PBEsol+D3(BJ) predicts that magnesium thallium phosphide (MgTl2P2) (P6_3/mmc) has a computed band gap of 0.00 eV. HSE06 hybrid DFT gives Pb2HgSnSe2S2 (Pm) a computed band gap of 0.00 eV. rVV10 gives PbH3Cl (Cmc2_1) a computed band gap of 2.93 eV. HSE06 hybrid DFT gives YPd2Sn2 intermetallic (I4/mmm) a computed band gap of 0.00 eV. HSE06 hybrid DFT predicts that hafnium rhodium silver silicide (HfRh4Ag2Si) (P4/mmm) has a computed band gap of 0.00 eV. HSE03 gives LiZrCoSi (F-43m) a computed band gap of 1.61 eV. GW (G0W0@HSE06) gives CuSO4 (I-4) (remark: doubtful: the cells may be in different spin or electronic states, so their differences needn't come from the stated change) a computed band gap of 5.90 eV. HSE06 hybrid DFT predicts that Mg3Se2Te (P3m1) has a computed band gap of 2.49 eV. DFT (PBEsol) gives HfTiVN4 (Cmc21) a computed band gap of 0.00 eV. HSE06 hybrid DFT predicts that Cs3SbF6 (R3) (on the lattice of Rb3SbF6) has a computed band gap of 5.88 eV. HSE06 hybrid DFT predicts that wurtzite-derived BeSiN2 (-0.75% equibiaxial strain in (001)) has a computed band gap of 6.46 eV. HSE06 hybrid DFT predicts that nickel gallium selenide (Ni5GaSe2) (I4/mmm) (-3% equibiaxial strain in (001)) has a computed band gap of 0.00 eV. HSE06 hybrid DFT gives tin silicide (SnSi5) (P2/c) a computed band gap of 0.78 eV. DFT (PBEsol) predicts that Ni3AuCu2Sn2 intermetallic (Amm2) (uniaxial strain ∥ [001]: +3%, transverse dimensions constant) has a computed band gap of 0.00 eV. DFT (PBEsol) predicts that palladium platinum bismuth oxide (PdPtBi2O8) (P2/m) (-0.5% equibiaxial strain in (100)) has a computed band gap of 0.00 eV. HSE06 hybrid DFT predicts that MoS2 (P63mc) has a computed band gap of 0.00 eV. HSE06 hybrid DFT gives RuF2Cl2 (Cmmm) (remark: not the ground state) a computed band gap of 2.40 eV. r2SCAN meta-GGA gives PdAu2 intermetallic (C2/m) (-2.4% strain applied along the [010] axis) a computed band gap of 0.00 eV. sX-LDA predicts that CuAsSe4 (C2/m) has a computed band gap of 0.00 eV. WC gives Sn3SeTe2 (I4/mmm) (uniaxial strain ∥ [001]: +1.5%, transverse dimensions constant) a computed band gap of 0.00 eV. PBE0 gives lanthanum nickel cadmium oxide (La2NiCdO6) (R-3) (R-3 ordering, 50% unlike pairs) a computed band gap of 3.40 eV. HSE06 hybrid DFT gives ordered Sn0.375Ge0.3125Si0.3125 (P3m1) (+1% equibiaxial strain in (0001)) a computed band gap of 0.00 eV. HSE12 predicts that cesium gold selenide (CsAuSe2) (P4/mbm) (at 0.5 GPa) has a computed band gap of 2.08 eV. optPBE-vdW gives TiAu4 intermetallic (I4/m) (-1% equibiaxial strain in (001)) a computed band gap of 0.00 eV.